Simulation summary

At the DD-r²SCANH with spin-orbit coupling level, Sr₂AsCl (space group R3̄m) shows a difference between the lowest direct and fundamental band gaps (E_dir − E_g) in DD-r2SCANH of 0.00 eV.
At the DD-r²SCANH with spin-orbit coupling level, Rb2GaBrF4 (space group P4/mmm) shows a difference between the lowest direct and fundamental band gaps (E_dir − E_g) in DD-r2SCANH of 0.03 eV.
According to DD-r²SCANH with spin-orbit coupling, SnF₂ (space group Fdd2) has a difference between the lowest direct and fundamental band gaps (E_dir − E_g) in DD-r2SCANH of 0.51 eV.
According to DD-r²SCANH with spin-orbit coupling, LiSbS₂ (space group Fdd2) has a difference between the lowest direct and fundamental band gaps (E_dir − E_g) in DD-r2SCANH of 0.13 eV.
At the DD-r²SCANH with spin-orbit coupling level, LiInGeS4 (space group Pc) shows a difference between the lowest direct and fundamental band gaps (E_dir − E_g) in DD-r2SCANH of 0.00 eV.
According to DD-r²SCANH with spin-orbit coupling, Cs2SnS3 (space group Cmcm) has a difference between the lowest direct and fundamental band gaps (E_dir − E_g) in DD-r2SCANH of 0.01 eV.
According to DD-r²SCANH, spodumene (LiAlSi₂O₆) has a difference between the lowest direct and fundamental band gaps (E_dir − E_g) in DD-r2SCANH of 0.10 eV.
According to DD-r²SCANH with spin-orbit coupling, RbCaBr₃ (space group Pnma) has a difference between the lowest direct and fundamental band gaps (E_dir − E_g) in DD-r2SCANH of 0.00 eV.
At the DD-r²SCANH with spin-orbit coupling level, RbAg(IO₃)₄ (space group P1) shows a difference between the lowest direct and fundamental band gaps (E_dir − E_g) in DD-r2SCANH of 0.05 eV.
At the DD-r²SCANH with spin-orbit coupling level, KCuAu₂S₂ (space group P2₁/m) shows a difference between the lowest direct and fundamental band gaps (E_dir − E_g) in DD-r2SCANH of 0.41 eV.
At the DD-r²SCANH level, K2O2 (space group P-62m) shows a difference between the lowest direct and fundamental band gaps (E_dir − E_g) in DD-r2SCANH of 0.00 eV.
At the DD-r²SCANH with spin-orbit coupling level, NaNbMoO6 (space group P21) shows a difference between the lowest direct and fundamental band gaps (E_dir − E_g) in DD-r2SCANH of 0.00 eV.
According to DD-r²SCANH with spin-orbit coupling, NaCl-type BaO has a difference between the lowest direct and fundamental band gaps (E_dir − E_g) in DD-r2SCANH of 0.00 eV.
According to DD-r²SCANH with spin-orbit coupling, BeThB₂O₆ (space group Pca2₁) has a difference between the lowest direct and fundamental band gaps (E_dir − E_g) in DD-r2SCANH of 0.00 eV.
According to DD-r²SCANH with spin-orbit coupling, ferroelectric LiNbO₃ (space group R3c) has a difference between the lowest direct and fundamental band gaps (E_dir − E_g) in DD-r2SCANH of 0.09 eV.
According to DD-r²SCANH with spin-orbit coupling, Rb₂PbCr₂O₈ (space group R3̄m) has a difference between the lowest direct and fundamental band gaps (E_dir − E_g) in DD-r2SCANH of 0.13 eV.
At the DD-r²SCANH with spin-orbit coupling level, GeF3 (space group R-3) shows a difference between the lowest direct and fundamental band gaps (E_dir − E_g) in DD-r2SCANH of 0.17 eV.
According to DD-r²SCANH with spin-orbit coupling, γ-InSe has a difference between the lowest direct and fundamental band gaps (E_dir − E_g) in DD-r2SCANH of 0.00 eV.
At the DD-r²SCANH with spin-orbit coupling level, SiSeS (space group I2₁2₁2₁) shows a difference between the lowest direct and fundamental band gaps (E_dir − E_g) in DD-r2SCANH of 0.05 eV.
At the DD-r²SCANH with spin-orbit coupling level, TeO₃ (space group R3̄c) shows a difference between the lowest direct and fundamental band gaps (E_dir − E_g) in DD-r2SCANH of 0.02 eV.
According to DD-r²SCANH with spin-orbit coupling, PbI₂ (space group R3m) has a difference between the lowest direct and fundamental band gaps (E_dir − E_g) in DD-r2SCANH of 0.12 eV.
At the DD-r²SCANH with spin-orbit coupling level, LaAcO2Te (space group Cmcm) shows a difference between the lowest direct and fundamental band gaps (E_dir − E_g) in DD-r2SCANH of 0.09 eV.
According to DD-r²SCANH with spin-orbit coupling, BaTaNbO₆ (space group Pmc2₁) has a difference between the lowest direct and fundamental band gaps (E_dir − E_g) in DD-r2SCANH of 0.58 eV.
At the DD-r²SCANH with spin-orbit coupling level, RaBaSn₂O₆ (space group P4/mmm) shows a difference between the lowest direct and fundamental band gaps (E_dir − E_g) in DD-r2SCANH of 0.15 eV.
According to DD-r²SCANH with spin-orbit coupling, chalcopyrite BeGeP₂ has a difference between the lowest direct and fundamental band gaps (E_dir − E_g) in DD-r2SCANH of 0.38 eV.
According to DD-r²SCANH, K₄MgCl₆ (space group R3̄c) has a difference between the lowest direct and fundamental band gaps (E_dir − E_g) in DD-r2SCANH of 0.04 eV.
At the DD-r²SCANH with spin-orbit coupling level, AgBiP₂Se₆ (space group P312) shows a difference between the lowest direct and fundamental band gaps (E_dir − E_g) in DD-r2SCANH of 0.05 eV.
According to DD-r²SCANH with spin-orbit coupling, Ca₄N₂IBr (space group R3̄m) has a difference between the lowest direct and fundamental band gaps (E_dir − E_g) in DD-r2SCANH of 0.22 eV.
At the DD-r²SCANH with spin-orbit coupling level, Li2CdSiO4 (space group I-42m) shows a difference between the lowest direct and fundamental band gaps (E_dir − E_g) in DD-r2SCANH of 0.75 eV.
According to DD-r²SCANH with spin-orbit coupling, scheelite-type NaTcO₄ has a difference between the lowest direct and fundamental band gaps (E_dir − E_g) in DD-r2SCANH of 0.00 eV.
At the DD-r²SCANH level, K4Al3Si3O12Cl (space group P-43n) shows a difference between the lowest direct and fundamental band gaps (E_dir − E_g) in DD-r2SCANH of 0.00 eV.
At the DD-r²SCANH with spin-orbit coupling level, Sr₃O₂(O₂) (space group Imm2) shows a difference between the lowest direct and fundamental band gaps (E_dir − E_g) in DD-r2SCANH of 0.00 eV.